Relaxed structures from a DFT study of AlCl3I adsorbed on Al/Cu-terminated η2-CuAl(001) (axes b < c < a)

They can include metastable forms and reference structures, such as a clean host or a free molecule. Learned potentials proposed many of the starting structures, and made any amorphous part.

A slab (Al61Cl3Cu55I), relaxed in rev-vdW-DF2 with the first 80 atoms held:
120
Lattice="11.861 0 0 -5.7262 10.3872 0 0 0 30" pbc="T T F"
Al 3.222 1.439 6
Cu 5.719 1.651 6.026
Al -0.295 3.516 6
Cu 2.202 3.728 6.026
Al 8.048 5.594 6
Cu -1.315 5.806 6.026
Al 4.531 7.671 6
Cu 7.028 7.883 6.026
Al 1.013 9.749 6
Cu 3.511 9.961 6.026
Al 8.217 1.863 6.053
Al 4.699 3.94 6.053
Al 1.182 6.018 6.053
Al -2.335 8.095 6.053
Al 6.008 10.173 6.053
Cu 1.074 1.818 7.314
Cu 9.417 3.895 7.314
Cu 5.9 5.973 7.314
Cu 2.382 8.05 7.314
Cu -1.135 10.128 7.314
Cu 10.333 1.429 7.399
Cu 6.815 3.507 7.399
Cu 3.298 5.584 7.399
Cu -0.219 7.662 7.399
Cu -3.737 9.739 7.399
Al 5.745 1.694 8.638
Al 2.228 3.772 8.638
Al -1.29 5.849 8.638
Al 7.054 7.926 8.638
Al 3.536 10.004 8.638
Al 2.954 0.985 8.86
Al -0.563 3.063 8.86
Al 7.78 5.14 8.86
Al 4.263 7.217 8.86
Al 0.745 9.295 8.86
Al 0.163 0.276 9.083
Al 8.507 2.353 9.083
Al 4.989 4.431 9.083
Al 1.472 6.508 9.083
Al -2.046 8.586 9.083
Cu 7.436 0.541 10.321
Cu 3.919 2.618 10.321
Cu 0.401 4.696 10.321
Cu -3.116 6.773 10.321
Cu 5.227 8.851 10.321
Cu 4.834 0.152 10.406
Cu 1.317 2.229 10.406
Cu -2.201 4.307 10.406
Cu 6.143 6.384 10.406
Cu 2.625 8.462 10.406
Al 9.552 0.107 11.668
Cu 0.189 0.319 11.694
Al 2.686 0.531 11.72
Al 6.035 2.185 11.668
Cu 8.532 2.397 11.694
Al -0.832 2.608 11.72
Al 2.517 4.262 11.668
Cu 5.015 4.474 11.694
Al 7.512 4.686 11.72
Al -1 6.34 11.668
Cu 1.497 6.551 11.694
Al 3.995 6.763 11.72
Al -4.518 8.417 11.668
Cu -2.02 8.629 11.694
Al 0.477 8.841 11.72
Cu 7.404 0.486 12.982
Cu 3.886 2.564 12.982
Cu 0.369 4.641 12.982
Cu -3.148 6.718 12.982
Cu 5.195 8.796 12.982
Cu 4.802 0.097 13.067
Cu 1.284 2.175 13.067
Cu -2.233 4.252 13.067
Cu 6.111 6.33 13.067
Cu 2.593 8.407 13.067
Al 0.214 0.362 14.305
Al 8.557 2.44 14.305
Al 5.04 4.517 14.305
Al 1.523 6.595 14.305
Al -1.995 8.672 14.305
Al 5.784 1.768 14.523
Al 2.27 3.851 14.535
Al 3.588 10.075 14.535
Al -1.251 5.888 14.557
Al 7.07 7.977 14.56
Al -0.52 3.085 14.732
Al 7.785 5.146 14.652
Al 4.258 7.262 14.724
Al 2.987 1.038 14.761
Al 0.773 9.346 14.758
Cu 6.732 3.364 16.033
Cu 10.208 1.317 16.098
Cu 3.256 5.42 16.103
Cu -2.85 7.226 16.098
Cu -0.303 7.516 16.082
Cu -3.823 9.598 16.08
Cu 7.694 0.98 16.165
Cu 4.187 3.067 16.195
Cu 0.642 5.152 16.195
Cu 5.512 9.283 16.196
Cu 7.883 5.307 17.04
Al 0.563 1.014 17.109
Al 1.923 7.221 17.103
Al -1.627 9.294 17.14
Cu -0.527 3.247 17.209
Cu 4.402 7.343 17.195
Cu 3.038 1.146 17.259
Al 5.527 1.319 17.311
Al 1.973 3.396 17.304
Cu 0.846 9.448 17.258
Al 3.331 9.607 17.306
Al 8.837 3.032 17.415
Al 5.436 5.07 17.399
Al -1.55 5.501 17.473
Al 6.877 7.542 17.48
Al 7.795 5.243 19.353
Cl 8.348 2.861 19.703
Cl 5.58 4.707 19.841
Cl 7.215 7.687 19.757
I -1.558 5.923 20.27

A slab (Al61Cl3Cu55I), relaxed in rev-vdW-DF2 with the first 80 atoms held:
120
Lattice="11.861 0 0 -5.7262 10.3872 0 0 0 30" pbc="T T F"
Al 3.222 1.439 6
Cu 5.719 1.651 6.026
Al -0.295 3.516 6
Cu 2.202 3.728 6.026
Al 8.048 5.594 6
Cu -1.315 5.806 6.026
Al 4.531 7.671 6
Cu 7.028 7.883 6.026
Al 1.013 9.749 6
Cu 3.511 9.961 6.026
Al 8.217 1.863 6.053
Al 4.699 3.94 6.053
Al 1.182 6.018 6.053
Al -2.335 8.095 6.053
Al 6.008 10.173 6.053
Cu 1.074 1.818 7.314
Cu 9.417 3.895 7.314
Cu 5.9 5.973 7.314
Cu 2.382 8.05 7.314
Cu -1.135 10.128 7.314
Cu 10.333 1.429 7.399
Cu 6.815 3.507 7.399
Cu 3.298 5.584 7.399
Cu -0.219 7.662 7.399
Cu -3.737 9.739 7.399
Al 5.745 1.694 8.638
Al 2.228 3.772 8.638
Al -1.29 5.849 8.638
Al 7.054 7.926 8.638
Al 3.536 10.004 8.638
Al 2.954 0.985 8.86
Al -0.563 3.063 8.86
Al 7.78 5.14 8.86
Al 4.263 7.217 8.86
Al 0.745 9.295 8.86
Al 0.163 0.276 9.083
Al 8.507 2.353 9.083
Al 4.989 4.431 9.083
Al 1.472 6.508 9.083
Al -2.046 8.586 9.083
Cu 7.436 0.541 10.321
Cu 3.919 2.618 10.321
Cu 0.401 4.696 10.321
Cu -3.116 6.773 10.321
Cu 5.227 8.851 10.321
Cu 4.834 0.152 10.406
Cu 1.317 2.229 10.406
Cu -2.201 4.307 10.406
Cu 6.143 6.384 10.406
Cu 2.625 8.462 10.406
Al 9.552 0.107 11.668
Cu 0.189 0.319 11.694
Al 2.686 0.531 11.72
Al 6.035 2.185 11.668
Cu 8.532 2.397 11.694
Al -0.832 2.608 11.72
Al 2.517 4.262 11.668
Cu 5.015 4.474 11.694
Al 7.512 4.686 11.72
Al -1 6.34 11.668
Cu 1.497 6.551 11.694
Al 3.995 6.763 11.72
Al -4.518 8.417 11.668
Cu -2.02 8.629 11.694
Al 0.477 8.841 11.72
Cu 7.404 0.486 12.982
Cu 3.886 2.564 12.982
Cu 0.369 4.641 12.982
Cu -3.148 6.718 12.982
Cu 5.195 8.796 12.982
Cu 4.802 0.097 13.067
Cu 1.284 2.175 13.067
Cu -2.233 4.252 13.067
Cu 6.111 6.33 13.067
Cu 2.593 8.407 13.067
Al 0.214 0.362 14.305
Al 8.557 2.44 14.305
Al 5.04 4.517 14.305
Al 1.523 6.595 14.305
Al -1.995 8.672 14.305
Al 5.787 1.77 14.528
Al -1.273 5.912 14.55
Al 7.101 7.997 14.531
Al 3.583 10.075 14.528
Al 2.261 3.802 14.57
Al 3.002 1.007 14.73
Al -0.546 3.1 14.745
Al 7.778 5.186 14.719
Al 4.295 7.28 14.745
Al 0.777 9.341 14.757
Cu 10.231 1.308 16.049
Cu 3.224 5.46 16.018
Cu 6.76 3.353 16.083
Cu 0.657 5.116 16.113
Cu -0.297 7.512 16.082
Cu -3.832 9.613 16.075
Cu 7.692 0.975 16.16
Cu 4.153 3.071 16.16
Cu -2.832 7.21 16.188
Cu 5.493 9.307 16.195
Al 0.586 1.055 17.144
Al 5.417 5.128 17.125
Al -1.626 9.324 17.106
Cu 3.026 1.176 17.212
Cu -0.462 3.231 17.229
Cu 7.908 5.278 17.187
Al 1.89 7.192 17.156
Cu 4.362 7.369 17.241
Al 5.506 1.335 17.307
Al 6.841 7.523 17.295
Cu 0.836 9.451 17.258
Al 3.309 9.622 17.308
Al 8.904 2.997 17.381
Al -1.472 5.485 17.485
Al 2.032 3.509 17.584
Cl 2.574 4.293 19.543
Al -0.857 3.208 19.559
Cl 8.751 2.527 19.68
I -1.122 5.843 20.205
Cl 0.026 2.057 21.109

A slab (Al61Cl3Cu55I), relaxed in rev-vdW-DF2 with the first 80 atoms held:
120
Lattice="11.861 0 0 -5.7262 10.3872 0 0 0 30" pbc="T T F"
Al 3.222 1.439 6
Cu 5.719 1.651 6.026
Al -0.295 3.516 6
Cu 2.202 3.728 6.026
Al 8.048 5.594 6
Cu -1.315 5.806 6.026
Al 4.531 7.671 6
Cu 7.028 7.883 6.026
Al 1.013 9.749 6
Cu 3.511 9.961 6.026
Al 8.217 1.863 6.053
Al 4.699 3.94 6.053
Al 1.182 6.018 6.053
Al -2.335 8.095 6.053
Al 6.008 10.173 6.053
Cu 1.074 1.818 7.314
Cu 9.417 3.895 7.314
Cu 5.9 5.973 7.314
Cu 2.382 8.05 7.314
Cu -1.135 10.128 7.314
Cu 10.333 1.429 7.399
Cu 6.815 3.507 7.399
Cu 3.298 5.584 7.399
Cu -0.219 7.662 7.399
Cu -3.737 9.739 7.399
Al 5.745 1.694 8.638
Al 2.228 3.772 8.638
Al -1.29 5.849 8.638
Al 7.054 7.926 8.638
Al 3.536 10.004 8.638
Al 2.954 0.985 8.86
Al -0.563 3.063 8.86
Al 7.78 5.14 8.86
Al 4.263 7.217 8.86
Al 0.745 9.295 8.86
Al 0.163 0.276 9.083
Al 8.507 2.353 9.083
Al 4.989 4.431 9.083
Al 1.472 6.508 9.083
Al -2.046 8.586 9.083
Cu 7.436 0.541 10.321
Cu 3.919 2.618 10.321
Cu 0.401 4.696 10.321
Cu -3.116 6.773 10.321
Cu 5.227 8.851 10.321
Cu 4.834 0.152 10.406
Cu 1.317 2.229 10.406
Cu -2.201 4.307 10.406
Cu 6.143 6.384 10.406
Cu 2.625 8.462 10.406
Al 9.552 0.107 11.668
Cu 0.189 0.319 11.694
Al 2.686 0.531 11.72
Al 6.035 2.185 11.668
Cu 8.532 2.397 11.694
Al -0.832 2.608 11.72
Al 2.517 4.262 11.668
Cu 5.015 4.474 11.694
Al 7.512 4.686 11.72
Al -1 6.34 11.668
Cu 1.497 6.551 11.694
Al 3.995 6.763 11.72
Al -4.518 8.417 11.668
Cu -2.02 8.629 11.694
Al 0.477 8.841 11.72
Cu 7.404 0.486 12.982
Cu 3.886 2.564 12.982
Cu 0.369 4.641 12.982
Cu -3.148 6.718 12.982
Cu 5.195 8.796 12.982
Cu 4.802 0.097 13.067
Cu 1.284 2.175 13.067
Cu -2.233 4.252 13.067
Cu 6.111 6.33 13.067
Cu 2.593 8.407 13.067
Al 0.214 0.362 14.305
Al 8.557 2.44 14.305
Al 5.04 4.517 14.305
Al 1.523 6.595 14.305
Al -1.995 8.672 14.305
Al 5.782 1.755 14.525
Al 2.262 3.845 14.535
Al -1.244 5.923 14.541
Al 7.103 7.994 14.533
Al 3.574 10.07 14.52
Al 2.977 1.031 14.746
Al -0.523 3.103 14.738
Al 7.794 5.191 14.731
Al 4.293 7.262 14.747
Al 0.764 9.326 14.726
Cu 10.255 1.283 16.057
Cu 6.723 3.366 16.057
Cu 3.189 5.466 16.084
Cu -0.306 7.518 16.123
Cu -3.786 9.584 16.089
Cu 7.699 0.989 16.164
Cu 4.166 3.057 16.164
Cu 0.644 5.145 16.2
Cu -2.841 7.201 16.192
Cu 5.494 9.28 16.16
Al 0.592 0.977 17.115
Al 8.936 3.081 17.102
Al 5.394 5.144 17.115
Cu 3.046 1.133 17.242
Cu -0.469 3.202 17.226
Cu 7.85 5.29 17.212
Cu 4.352 7.372 17.242
Cu 0.839 9.457 17.194
Al 5.495 1.272 17.268
Al 1.995 3.386 17.312
Al 1.849 7.173 17.328
Al 6.83 7.538 17.307
Al -1.648 9.225 17.344
Al 3.29 9.584 17.258
Al -1.519 5.467 17.402
Cl -1.672 5.472 19.926
Cl -1.811 8.944 19.852
I 1.729 7.053 20.231
Al -0.773 7.256 20.822
Cl -1.061 7.363 22.897
